Boltzmann equation in the hybrid HSE06 run on AlRhO3 (R3c), temperature: 300 finished: mean lattice thermal conductivity in HSE06 at 300 K = 37.9 W/(m K), lattice thermal conductivity in its worst direction at 300 K by the Boltzmann equation in HSE06 = 36.64 W/(m K), ratio of the best direction's lattice thermal conductivity to the worst's at 300 K by the Boltzmann equation in HSE06 = 1.11, mean width of the phonons, as a share of their frequency, at 300 K by the Boltzmann equation in HSE06 = 0.60 %, share of the lattice thermal conductivity that is tunnelling between modes at 300 K by the Boltzmann equation in HSE06 = 0.58 %
Boltzmann equation in the hybrid HSE06 run on FeAlO3 (R3c), temperature: 300 (remark: without scattering by spins) finished: mean lattice thermal conductivity in HSE06 at 300 K = 16.9 W/(m K), lattice thermal conductivity in its worst direction at 300 K by the Boltzmann equation in HSE06 = 16.35 W/(m K), ratio of the best direction's lattice thermal conductivity to the worst's at 300 K by the Boltzmann equation in HSE06 = 1.09
Boltzmann equation in the hybrid HSE06 run on Zn4GeSiS4 (R3m), temperature: 300 finished: mean lattice thermal conductivity in HSE06 at 300 K = 23.7 W/(m K), lattice thermal conductivity in its worst direction at 300 K by the Boltzmann equation in HSE06 = 22.35 W/(m K), ratio of the best direction's lattice thermal conductivity to the worst's at 300 K by the Boltzmann equation in HSE06 = 1.09, mean width of the phonons, as a share of their frequency, at 300 K by the Boltzmann equation in HSE06 = 1.79 %, share of the lattice thermal conductivity that is tunnelling between modes at 300 K by the Boltzmann equation in HSE06 = 0.89 %
Boltzmann equation in the hybrid HSE06 run on ordered Mg0.5Hg0.5Se (I-42d), temperature: 300 finished: mean lattice thermal conductivity in HSE06 at 300 K = 1.26 W/(m K), lattice thermal conductivity in its worst direction at 300 K by the Boltzmann equation in HSE06 = 1.23 W/(m K), ratio of the best direction's lattice thermal conductivity to the worst's at 300 K by the Boltzmann equation in HSE06 = 1.08, mean width of the phonons, as a share of their frequency, at 300 K by the Boltzmann equation in HSE06 = 3.83 %, share of the lattice thermal conductivity that is tunnelling between modes at 300 K by the Boltzmann equation in HSE06 = 7.70 %